rVV10 gives a neutral Ti-site vacancy (V(Ti)) in Hf2TiTe6 [P-3m1] (36-atom cell, from the pure elements) a defect formation energy of 3.1 eV.
HSE06 gives Sb substituting for Bi (3-fold site) in CaBi2TiO6 [R3] (1 in 6) a lattice constant a of 5.798 Å, a lattice parameter c of 14.79 Å, a doped-site bond distance d_avg, averaged over the 3 nearest neighbours of 2.041 Å and a relative change in volume per atom of 1.389 %.
HSE06 predicts that Te on the Sb site (Te(Sb)) in ordered In0.75Al0.25P0.75Sb0.25 [Cm] (1 in 4) has a theoretical largest gap near EF of 0.983 eV and a theoretical energy gap between occupied and unoccupied states of 0.000 eV.
r2SCAN predicts that Zr on the La site (Zr(La)) in La2Ir3CoSi4 [P-4m2] (1 in 6) has a substitution energy of 0.6 eV.
PBEsol predicts that CrPt2Al4 [C2/m] has a lattice constant a of 7.338 Å, a b-axis length of 4.238 Å and a lattice parameter c of 7.233 Å.
PBEsol predicts that a neutral La-site vacancy (V(La)) (next to 1 Ag and 1 O) in La4Ag2O [I4/mmm] (35-atom cell) has an electronic DOS in a window of about ±0.4 eV centered on the Fermi energy of 0.925 states/eV per atom.
optB88-vdW gives As on the N site (As(N)) (site 1 of 4) in Hf4ZrCN4 [I4mm] (1 in 20) (remark: doubtful: it includes the strain energy of another functional's geometry) a substitution energy of 5.7 eV.
r2SCAN predicts that HfTa3N6 [P2_1/m] has an electronic DOS in a window of about ±0.4 eV centered on the Fermi energy of 0.217 states/eV per atom.
vdW-DF2 gives a neutral Rh-on-Cu antisite (Rh(Cu)) (site 1 of 3) in Mg4RhCu3 [P4/mmm] (32-atom cell) an electronic DOS in a window of about ±0.4 eV centered on the Fermi energy of 0.390 states/eV per atom.
PBEsol predicts that a neutral In vacancy in PtPd2In [P4/mmm] (32-atom cell) has an electronic DOS in a window of about ±0.4 eV centered on the Fermi energy of 0.859 states/eV per atom.
HSE06 gives V2Zn3HgGa2 [Fmmm] a bulk modulus B of 124 GPa.
PBEsol predicts that Ti2TaMo3 [P4mm] has a bulk modulus B of 194 GPa.
LDA predicts that the (001) surface of LaVO4 [I41/a] (11.9 Å film) (remark: doubtful: it includes the strain energy of another functional's geometry) has a surface energy γ of 0.8 J/m².
HISS predicts that ordered Ga0.5Al0.5As0.5Sb0.5 (100) [Pmm2] (6.3 Å film) has a theoretical Eg (direct) of 1.236 eV.
RS-DDH predicts that Ga6AlBAs8 [Pm] has a theoretical largest gap near EF of 0.893 eV and a theoretical energy gap between occupied and unoccupied states of 0.893 eV.
r2SCAN+D3(BJ)-ATM predicts that Sb on the W site (Sb(W)) in epsilon-tungsten semicarbide (1 in 18) has an electronic DOS in a window of about ±0.4 eV centered on the Fermi energy of 0.487 states/eV per atom.
PBEsol predicts that Mo12NiPtGa2 [Fm-3] has a ΔHf of -0.1 eV per atom.
r2SCAN gives lutetium tantalate [I4_1/a] a ΔHf of -3.5 eV per atom.
HSE06 gives Ge substituting for As in BaRu2AsP [I4mm] (1 in 5) a substitution energy of 0.8 eV.
r2SCAN predicts that Br on the S site (Br(S)) (next to 3 Hf and 3 Zr) in ordered Hf0.5Zr1.5CS [P3m1] (1 in 8) has an electronic DOS in a window of about ±0.4 eV centered on the Fermi energy of 0.256 states/eV per atom.
r2SCAN gives Cl on the S site (Cl(S)) in Sc6Te3SeS2 [C2/m] (25% Cl) an electronic DOS in a window of about ±0.4 eV centered on the Fermi energy of 0.439 states/eV per atom.
r2SCAN+SOC gives Zn on the Ga site (Zn(Ga)) in HfCuGaAl [Pmmm] (1 in 8) an electronic DOS in a window of about ±0.4 eV centered on the Fermi energy of 0.356 states/eV per atom.
r2SCAN gives Ge on the N site (Ge(N)) in C2NH8Br [P2_1/m] (1 in 4) a total spin moment ms of the cell of 1 Bohr magnetons and a maximum local spin moment of 0.172 Bohr magnetons.
MACE-MPA-0+D3(BJ) (machine-learned potential) predicts that a neutral Ge-site vacancy (V(Ge)) (site 2 of 2) in germanium carbide [P2/m] (32-atom cell, Ge-rich) (remark: doubtful: the cell, or its vacuum, may be too small for this result) has a defect formation energy of 2.1 eV.